tetragonal Mn3Ga / MACE-MPA-0 (machine-learned potential) (remark: not the ground state; doubtful: it relaxed to a cell whose proportions differ from the given one's by over 8%) / bulk modulus K: 121 GPa
Nb4GaO8 [F-43m] / MACE-MPA-0 (machine-learned potential) / bulk modulus K: 169 GPa
La3AuN3 [P4/mmm] / MACE-MPA-0 (machine-learned potential) / bulk modulus K: 96 GPa
hexagonal V4PbC2As [P-6m2] / GGA-PBEsol / bulk modulus K: 177 GPa
tetragonal Ca2HfO4 [I4/mmm], at 15 GPa / MACE-MPA-0+D3(BJ) (machine-learned potential) / bulk modulus K: 206 GPa
trigonal Mg2PbH6 [P-31m] / HSE06 hybrid DFT / bulk modulus K: 42 GPa
tetragonal La2Rh4CoBi3 [P-4m2] / GGA-PBEsol / bulk modulus K: 119 GPa
orthorhombic FeCo3Ag [Cmcm] / GGA-PBEsol / bulk modulus K: 190 GPa
tetragonal Zr2PtNi3In2 [P-4m2] / r2SCAN meta-GGA / bulk modulus K: 158 GPa
tetragonal Ni3Ga [I4/mmm] / GGA-PBEsol / bulk modulus K: 208 GPa
rhombohedral Ba4N2HCl [R-3m] / PET-OMAD-S (machine-learned potential) / bulk modulus K: 34 GPa
trigonal CdNi2Br6 [P-31m] / DFT-LDA / bulk modulus K: 32 GPa
tetragonal AgNi2SbTe4 [I-42m] / GGA-PBEsol / bulk modulus K: 60 GPa
tetragonal Ni5AuIn2 [I4/mmm], lattice parameters set to CoNi5In2 values / GGA-PBEsol / bulk modulus K: 241 GPa
PdSn6 [P4/mmm] / SevenNet-l3i5 (machine-learned potential) (remark: doubtful: it relaxed to a cell whose proportions differ from the given one's by over 8%) / bulk modulus K: 53 GPa
monoclinic CrTa4NbSi6 [P2/m] / PET-OMat-S (machine-learned potential) / bulk modulus K: 131 GPa
Ce2FeO4 [I4/mmm] / SevenNet-l3i5 (machine-learned potential) (remark: doubtful: it relaxed to a cell whose proportions differ from the given one's by over 8%) / bulk modulus K: 124 GPa
tetragonal TaCo3 [I4/mmm] / r2SCAN meta-GGA / bulk modulus K: 268 GPa
orthorhombic Co2PtCu2Al3 [Pmm2] / MACE-MPA-0 (machine-learned potential) / bulk modulus K: 169 GPa
tetragonal ordered Cd0.75Mg0.25S0.75Se0.25 [P4/mmm] / GGA-PBEsol / bulk modulus K: 80 GPa
rhombohedral LiScSeTe [R3m] / GGA-PBEsol / bulk modulus K: 27 GPa
hexagonal Y3Rh2AuIn3 [P-62m] / PET-OMAD-S (machine-learned potential) / bulk modulus K: 96 GPa
Co2Pd4Ni3 [C2/m] / PET-OMat-S (machine-learned potential) / bulk modulus K: 174 GPa
cubic LiRhNiGa [F-43m] / GGA-PBEsol / bulk modulus K: 155 GPa
rhombohedral In2B2Al3P7 [R3m] / PET-OMat-S+D3(BJ) (machine-learned potential) / bulk modulus K: 91 GPa
monoclinic MnAu3Ga [P21/m] / SevenNet-0 (machine-learned potential) / bulk modulus K: 106 GPa
monoclinic In3Al2GaN5P [Cm] / PET-OMat-S (machine-learned potential) / bulk modulus K: 118 GPa
rhombohedral Sc2InSe [R-3m] / GGA-PBEsol / bulk modulus K: 76 GPa
trigonal NbWMoSe6 [P3m1] / r2SCAN+rVV10 / bulk modulus K: 50 GPa
cubic ScPd3B [Pm-3m], lattice parameters set to LaPd3B values / GGA-PBEsol / bulk modulus K: 92 GPa
Hf2FeAl [P4/mmm] / GGA-PBEsol / bulk modulus K: 135 GPa
cubic Y3InN [Pm-3m], lattice parameters set to Y3TiN values / r2SCAN meta-GGA / bulk modulus K: 90 GPa